Compound	Symmetry	System	Functional	Electronic density of states near the Fermi level (within about 0.4 eV) [states/eV per atom]
monoclinic Si$_{7}$C	C2/m	+2.25% isotropic strain within the (001) plane	GFN1-xTB (tight binding)	0.121
cubic Mn$_{3}$ZnC	Pm$\bar{3}$m	NM calculation	RPBE	1.540
Ta3Nb3CN5	Cm	+0.8% biaxial strain in the (001) plane	GGA-PBE	0.275
TiNbVN3	P3m1	-	PW91	0.456
monoclinic WS$_{2}$	P2$_{1}$/c	-3% strain along [001], no Poisson relaxation	PW91	0.234
monoclinic InBN$_{2}$	Cm	-	rVV10	0.234
Be12Co	I4/mmm	-	GGA-PBEsol	0.164
orthorhombic WTiO$_{4}$	Pmn2$_{1}$	at a pressure of 4 GPa	GGA-PBEsol	0.421